Computed values

Q: What does MS-PBEl give for Ti2RhPtSi2 [P-6m2] (on the lattice of Ti2RhPtGa2)?
A: The electronic DOS in a window of about ±0.2 eV centered on the Fermi energy is 0.607 states/eV per atom.

Q: What does mBEEF give for tetragonal V3Cr5 [P4/mmm]?
A: The electronic DOS in a window of about ±0.2 eV centered on the Fermi energy is 0.590 states/eV per atom.

Q: What does HSE06 hybrid DFT give for monoclinic YIn2Te2S2 [Cm] (lattice fixed to that of ScIn2Te2S2)?
A: The electronic DOS in a window of about ±0.2 eV centered on the Fermi energy is 0.263 states/eV per atom.

Q: What does r2SCAN+rVV10 give for orthorhombic NbNi2 [Immm]?
A: The electronic DOS in a window of about ±0.2 eV centered on the Fermi energy is 0.688 states/eV per atom and the Fermi-surface average of v_F is 3.869 10⁵ m/s.

Q: What does r2SCAN meta-GGA give for hexagonal AlAgZn [P-6m2] (lattice fixed to that of MgAgZn)?
A: The electronic DOS in a window of about ±0.2 eV centered on the Fermi energy is 0.289 states/eV per atom and the Fermi-surface average of v_F is 10.16 10⁵ m/s.

Q: What does optB88-vdW give for AuCu6Zn [P4/mmm] (on the lattice of NiCu6Zn)?
A: The electronic DOS in a window of about ±0.2 eV centered on the Fermi energy is 0.246 states/eV per atom.

Task: estimate the SCAN result for cubic ZrTaTi2 [Fm-3m].
Answer: electronic DOS in a window of about ±0.2 eV centered on the Fermi energy 1.954 states/eV per atom and Fermi-surface average of v_F 3.164 10⁵ m/s

Task: estimate the WC result for YAg3P [P4mm].
Answer: electronic DOS in a window of about ±0.2 eV centered on the Fermi energy 0.371 states/eV per atom

Q: What does HSE06 hybrid DFT give for rhombohedral ordered PbSi0.25Ge0.75 [R3m] (lattice fixed to that of Sn4SiGe3)?
A: The electronic DOS in a window of about ±0.2 eV centered on the Fermi energy is 0.141 states/eV per atom.

Task: estimate the r2SCAN-L result for Ir2Au [Fd-3m] (on the lattice of Ni2Au).
Answer: electronic DOS in a window of about ±0.2 eV centered on the Fermi energy 1.304 states/eV per atom

Q: What does DFT (PBEsol) give for monoclinic HfNbTi2C4 [P2/m]?
A: The electronic DOS in a window of about ±0.2 eV centered on the Fermi energy is 0.247 states/eV per atom, the modulus of rigidity (Hill average) is 202.5 GPa, the E_Hill is 487.4 GPa, the Hill-averaged Poisson ratio is 0.203, the polycrystalline P-wave velocity is 8.240 km/s and the polycrystalline transverse sound velocity is 5.029 km/s.

Q: What does LDA (VWN) give for tetragonal Ta4Rh [I4/m]?
A: The electronic DOS in a window of about ±0.2 eV centered on the Fermi energy is 0.685 states/eV per atom.

Task: estimate the optPBE-vdW result for tetragonal BaPt2In2 [I4/mmm].
Answer: electronic DOS in a window of about ±0.2 eV centered on the Fermi energy 0.591 states/eV per atom

Q: What does SCAN give for hexagonal TaAu3 [P-6m2]?
A: The electronic DOS in a window of about ±0.2 eV centered on the Fermi energy is 0.409 states/eV per atom, the Fermi-surface average of v_F is 6.465 10⁵ m/s and the relative energy E_rel (reference: P4/mmm structure) is 84.93 meV atom⁻¹.

Task: estimate the LDA (VWN) result for beta1-Cu3Al [Fm-3m] ((111) plane strained biaxially by -1%).
Answer: electronic DOS in a window of about ±0.2 eV centered on the Fermi energy 0.262 states/eV per atom and Fermi-surface average of v_F 11.85 10⁵ m/s

Q: What does HSE06 hybrid DFT give for tetragonal BaCdAl [I4/mmm]?
A: The electronic DOS in a window of about ±0.2 eV centered on the Fermi energy is 0.546 states/eV per atom.

Q: What does DFT (PBEsol) give for W [Pm-3n] (+1.5% biaxial strain in the (001) plane)?
A: The electronic DOS in a window of about ±0.2 eV centered on the Fermi energy is 0.319 states/eV per atom, the energy relative to the unstrained structure is 15.45 meV atom⁻¹ and the average in-plane stress (σ_xx + σ_yy)/2 (tensile > 0) is 10.02 GPa.

Task: estimate the DFT-LDA result for tetragonal TiTa7 [P4/mmm] (lattice fixed to that of TiMo7).
Answer: electronic DOS in a window of about ±0.2 eV centered on the Fermi energy 1.370 states/eV per atom

Q: What does DFT-LDA give for rhombohedral ordered InP0.25Sb0.75 [R3m] ((0001) plane strained biaxially by -4.5%)?
A: The electronic DOS in a window of about ±0.2 eV centered on the Fermi energy is 0.066 states/eV per atom, the energy relative to the unstrained structure is 43.70 meV atom⁻¹ and the average in-plane stress (σ_xx + σ_yy)/2 (tensile > 0) is -5.153 GPa.

Q: What does DFT (PBEsol) give for orthorhombic FeCoB2 [Imm2]?
A: The electronic DOS in a window of about ±0.2 eV centered on the Fermi energy is 0.518 states/eV per atom, the Fermi-surface average of v_F is 2.582 10⁵ m/s, the modulus of rigidity (Hill average) is 110.4 GPa, the E_Hill is 292.4 GPa, the Hill-averaged Poisson ratio is 0.324 and the polycrystalline P-wave velocity is 7.868 km/s.

Q: What does rVV10 give for Ti2Zn2InGa [P-6m2]?
A: The electronic DOS in a window of about ±0.2 eV centered on the Fermi energy is 0.366 states/eV per atom.

Q: What does HSE06 hybrid DFT give for AlTiSiN [P63mc]?
A: The electronic DOS in a window of about ±0.2 eV centered on the Fermi energy is 0.459 states/eV per atom.

Task: estimate the vdW-DF-C09 result for orthorhombic BaZn2AlGe [Imm2].
Answer: electronic DOS in a window of about ±0.2 eV centered on the Fermi energy 0.283 states/eV per atom

Task: estimate the DFT (PBEsol) result for monoclinic Ti2TaVC4 [P2/m].
Answer: electronic DOS in a window of about ±0.2 eV centered on the Fermi energy 0.363 states/eV per atom, modulus of rigidity (Hill average) 217.1 GPa, E_Hill 524.0 GPa, Hill-averaged Poisson ratio 0.207, polycrystalline P-wave velocity 8.633 km/s and polycrystalline transverse sound velocity 5.248 km/s

Task: estimate the r2SCAN meta-GGA result for tetragonal TaPt8 [I4/mmm] (under uniaxial strain of +0.8% in the [100] direction).
Answer: electronic DOS in a window of about ±0.2 eV centered on the Fermi energy 0.825 states/eV per atom, energy relative to the unstrained structure 0.622 meV atom⁻¹ and longitudinal stress in uniaxial tension (+) or compression (−) 1.689 GPa

Task: estimate the DFT (PBEsol) result for rhombohedral Sr2Pd3In [R-3m].
Answer: electronic DOS in a window of about ±0.2 eV centered on the Fermi energy 0.421 states/eV per atom, modulus of rigidity (Hill average) 31.48 GPa, E_Hill 83.51 GPa, elastic constant C11 128.4 GPa, elastic constant C12 43.62 GPa and elastic constant C13 57.38 GPa

Q: What does DFT (PBEsol) give for cubic CuTiF6 [Fm-3m]?
A: The electronic DOS in a window of about ±0.2 eV centered on the Fermi energy is 0.447 states/eV per atom, the spin polarisation of the electronic states near the Fermi level is -100 %, the modulus of rigidity (Hill average) is 20.65 GPa, the E_Hill is 57.75 GPa, the elastic constant C11 is 122.2 GPa and the elastic constant C12 is 80.35 GPa.

Q: What does AM05 give for hexagonal Zr4GaGeC2 [P-6m2] (lattice fixed to that of Zr4GaSnC2)?
A: The electronic DOS in a window of about ±0.2 eV centered on the Fermi energy is 0.359 states/eV per atom.

Q: What does HSE06 hybrid DFT give for YCuZnAl [R3m] (on the lattice of CaCuZnAl)?
A: The electronic DOS in a window of about ±0.2 eV centered on the Fermi energy is 0.414 states/eV per atom and the Fermi-surface average of v_F is 6.337 10⁵ m/s.

Q: What does DFT (PBEsol) give for cubic Nb2MoAu [Fm-3m]?
A: The electronic DOS in a window of about ±0.2 eV centered on the Fermi energy is 0.976 states/eV per atom and the Fermi-surface average of v_F is 3.343 10⁵ m/s.

Task: estimate the r2SCAN meta-GGA result for hexagonal Ti4C2PSe [P-6m2].
Answer: electronic DOS in a window of about ±0.2 eV centered on the Fermi energy 0.395 states/eV per atom

Task: estimate the DFT-LDA result for trigonal Sc2S [P-3m1].
Answer: electronic DOS in a window of about ±0.2 eV centered on the Fermi energy 1.053 states/eV per atom and Fermi-surface average of v_F 2.044 10⁵ m/s